According to PBE, a neutral Hf vacancy in BaPbHf2O6 [Pmm2] (30-atom cell) (remark: doubtful: the moment doesn't fit the electron count, so bands are partly filled on this k-mesh) has a net spin moment of the cell of 0.800 μB and a largest spin moment on one atom of 0.411 μB.
According to PBE, a neutral Ge vacancy (site 1 of 3) in Sn3Ge3N8 [Pm] (28-atom cell) has a net spin moment of the cell of 4.002 μB and a largest spin moment on one atom of 0.684 μB.
According to PBE, a neutral N-on-B antisite in BC2N [Pmm2, orthorhombic] (32-atom supercell) has a net spin moment of the cell of 1.984 μB and a largest spin moment on one atom of 0.528 μB.
At the r2SCAN+D3(BJ) level, a substitutional Ge impurity at the In site in AlGaInP3 [P3m1, trigonal] (sublattice concentration 1/4) (remark: doubtful) shows a net spin moment of the cell of 0.494 μB and a largest spin moment on one atom of 0.050 μB.
According to PW91, F at a substitutional site in a sheet of C (sublattice concentration 1/32) (remark: doubtful) has a net spin moment of the cell of 0.333 μB and a largest spin moment on one atom of 0.026 μB.
According to r²SCAN, a substitutional Ga impurity at the Ge site (site 1 of 2) in SnHfGe2O8 [I-4, tetragonal] (sublattice concentration 1/8) has a net spin moment of the cell of 1 μB and a largest spin moment on one atom of 0.099 μB.
According to PBE, a neutral S-on-Cu antisite (next to 2 O) in Cu8O3S [P-42m, tetragonal] (24-atom supercell) has a net spin moment of the cell of 0.974 μB and a largest spin moment on one atom of 0.170 μB.
According to PBEsol, a neutral Si monovacancy in wurtzite SiC (48-atom supercell) has a net spin moment of the cell of 2 μB and a largest spin moment on one atom of 0.323 μB.
At the r²SCAN level, a neutral Si monovacancy in rutile-type SiO2 (24-atom supercell) (remark: doubtful: the moment doesn't fit the electron count, so bands are partly filled on this k-mesh) shows a net spin moment of the cell of 3.807 μB and a largest spin moment on one atom of 0.377 μB.
At the PBE level, a substitutional Sn impurity at the Sb site in a sheet of GeBiSbTe4 (sublattice concentration 1/4) (remark: doubtful) shows a net spin moment of the cell of 0.333 μB and a largest spin moment on one atom of 0.027 μB.
According to PW91, a neutral Zn monovacancy (site 3 of 4) in Zn4CdMgO6 [Cm, monoclinic] (36-atom supercell) has a net spin moment of the cell of 1.988 μB and a largest spin moment on one atom of 0.358 μB.
According to PBE, a neutral Sb interstitial in In2Al3Sb5 [Cm] (30-atom cell) (remark: doubtful) has a net spin moment of the cell of 0.107 μB and a largest spin moment on one atom of 0.013 μB.
According to PBEsol, a substitutional Sb impurity at the Ni site in NiO [R-3m, rhombohedral] (sublattice concentration 1/14) (remark: doubtful: the moment doesn't fit the electron count, so bands are partly filled on this k-mesh) has a net spin moment of the cell of 1.3 μB and a largest spin moment on one atom of 1.258 μB.
According to PBE+D3, a neutral N interstitial in Ga2InN3 [P3m1] (24-atom cell) has a net spin moment of the cell of 1.042 μB and a largest spin moment on one atom of 0.194 μB.
According to WC, a substitutional Si impurity at the Tl site in TlBS3 [P21/c, monoclinic] (25% Si doping) has a net spin moment of the cell of 1 μB and a largest spin moment on one atom of 0.204 μB.
At the LAK level, a substitutional Lu impurity at the Zr site (site 2 of 2) in ordered Hf0.25Zr0.75O2 [Amm2, orthorhombic] (sublattice concentration 1/6) shows a net spin moment of the cell of 1 μB and a largest spin moment on one atom of 0.085 μB.